crystal	case	functional	remark	log10 of the W(110)/Si3N4 uptake rate ratio at 150 °C	log10 of the W(110)/Si3N4 uptake rate ratio at 250 °C	log10 of the W(110)/Si3N4 uptake rate ratio at 350 °C
bare W(110) against amorphous Si3N4 having 4.3 NH2 and 4.3 NH sites per nm²	initial uptake of tetrakis(dimethylamido)hafnium after the inhibitor 1,3-diisopropylimidazol-2-ylidene (100 Pa; a full layer wherever it stays), precursor at 10 Pa	transition-state theory on optB88-vdW//r2SCAN+rVV10 (no better than guessing on published processes)	r2SCAN+rVV10 missed its lab check on sticking probabilities; first steps on ideal surfaces, not a film's selectivity; one patch of a glass that a learned potential made; the slab has a lower form; this approach missed its lab check on selectivity; uptake on W(110) may be too high	-3.0	-2.8	-2.4